{"formula": "the gas-phase reaction BiMe2(iBu) → BiMe2 + iBu", "xc": "a collision-limit estimate on CCSD(T)//PBE0-D3(BJ)", "remark": "not checked against measurements", "upper-bound log10 k(p→∞) at 200 °C, with k in s⁻¹": -3.4, "upper-bound log10 k(p→∞) at 300 °C, with k in s⁻¹": 0.6, "upper-bound log10 k(p→∞) at 400 °C, with k in s⁻¹": 3.5}
{"formula": "gas-phase reaction SiF(OMe)3 → SiF(OMe)2 + OMe", "xc": "a collision-limit estimate on ωB97M(2)//PBE0-D3(BJ)", "remark": "not checked against measurements", "upper-bound log10 k(p→∞) at 200 °C, with k in s⁻¹": -37.6, "upper-bound log10 k(p→∞) at 300 °C, with k in s⁻¹": -27.5, "upper-bound log10 k(p→∞) at 400 °C, with k in s⁻¹": -20.5}
{"formula": "gas-phase reaction GeMe3(nBu) → GeMe3 + nBu", "xc": "a collision-limit estimate on ωB97M(2)//PBE0-D3(BJ)", "remark": "not checked against measurements", "upper-bound log10 k(p→∞) at 200 °C, with k in s⁻¹": -16.5, "upper-bound log10 k(p→∞) at 300 °C, with k in s⁻¹": -10.1, "upper-bound log10 k(p→∞) at 400 °C, with k in s⁻¹": -5.6}
{"formula": "the gas-phase reaction [LiBr]2 → 2 LiBr", "xc": "a collision-limit estimate on ωB97M-V//PBE0-D3(BJ)", "remark": "not checked against measurements", "upper-bound log10 k(p→∞) at 200 °C, with k in s⁻¹": -5.5, "upper-bound log10 k(p→∞) at 300 °C, with k in s⁻¹": -1.7, "upper-bound log10 k(p→∞) at 400 °C, with k in s⁻¹": 0.9}
{"formula": "the gas-phase reaction MgCp(vinyl) → MgCp + vinyl", "xc": "a collision-limit estimate on PBE0-D3(BJ)", "remark": "not checked against measurements", "upper-bound log10 k(p→∞) at 200 °C, with k in s⁻¹": -14.0, "upper-bound log10 k(p→∞) at 300 °C, with k in s⁻¹": -8.5, "upper-bound log10 k(p→∞) at 400 °C, with k in s⁻¹": -4.6}
{"formula": "gas-phase reaction SbMe2Cl → SbMe2 + Cl", "xc": "a collision-limit estimate on ωB97M(2)//PBE0-D3(BJ)", "remark": "not checked against measurements", "upper-bound log10 k(p→∞) at 200 °C, with k in s⁻¹": -21.8, "upper-bound log10 k(p→∞) at 300 °C, with k in s⁻¹": -15.2, "upper-bound log10 k(p→∞) at 400 °C, with k in s⁻¹": -10.5}
{"formula": "gas-phase reaction BMe(NMe2)2 → BMe(NMe2) + NMe2", "xc": "a collision-limit estimate on CCSD(T)//PBE0-D3(BJ)", "remark": "not checked against measurements", "upper-bound log10 k(p→∞) at 200 °C, with k in s⁻¹": -30.0, "upper-bound log10 k(p→∞) at 300 °C, with k in s⁻¹": -21.2, "upper-bound log10 k(p→∞) at 400 °C, with k in s⁻¹": -15.1}
{"formula": "the gas-phase reaction In(SiH3)Cl2 → In(SiH3)Cl + Cl", "xc": "a collision-limit estimate on r²SCAN-D4//PBE0-D3(BJ)", "remark": "not checked against measurements", "upper-bound log10 k(p→∞) at 200 °C, with k in s⁻¹": -24.0, "upper-bound log10 k(p→∞) at 300 °C, with k in s⁻¹": -16.7, "upper-bound log10 k(p→∞) at 400 °C, with k in s⁻¹": -11.6}
{"formula": "gas-phase reaction LaPhCl2 → LaCl2 + Ph", "xc": "a collision-limit estimate on ωB97M-V//PBE0-D3(BJ)", "remark": "not checked against measurements", "upper-bound log10 k(p→∞) at 200 °C, with k in s⁻¹": -19.1, "upper-bound log10 k(p→∞) at 300 °C, with k in s⁻¹": -12.5, "upper-bound log10 k(p→∞) at 400 °C, with k in s⁻¹": -7.8}
{"formula": "gas-phase reaction AlEt3(OMe2) → AlEt3 + Me2O", "xc": "a collision-limit estimate on ωB97M-V//PBE0-D3(BJ)", "remark": "not checked against measurements", "upper-bound log10 k(p→∞) at 200 °C, with k in s⁻¹": 8.7, "upper-bound log10 k(p→∞) at 300 °C, with k in s⁻¹": 10.3, "upper-bound log10 k(p→∞) at 400 °C, with k in s⁻¹": 11.4}
{"formula": "gas-phase reaction Ir(Me-amd)3 → Ir(Me-amd)2 + Me-amd", "case": "Me-amd: N,N'-dimethylacetamidinato", "xc": "a collision-limit estimate on ωB97M-V//PBE0-D3(BJ)", "remark": "not checked against measurements", "upper-bound log10 k(p→∞) at 200 °C, with k in s⁻¹": -9.6, "upper-bound log10 k(p→∞) at 300 °C, with k in s⁻¹": -4.3, "upper-bound log10 k(p→∞) at 400 °C, with k in s⁻¹": -0.7}
{"formula": "gas-phase reaction TaCl3 → TaCl2 + Cl", "xc": "a collision-limit estimate on ωB97M-V//PBE0-D3(BJ)", "remark": "not checked against measurements; spin-contaminated; a ground state's spin is unsure", "upper-bound log10 k(p→∞) at 200 °C, with k in s⁻¹": -35.6, "upper-bound log10 k(p→∞) at 300 °C, with k in s⁻¹": -26.5, "upper-bound log10 k(p→∞) at 400 °C, with k in s⁻¹": -20.2}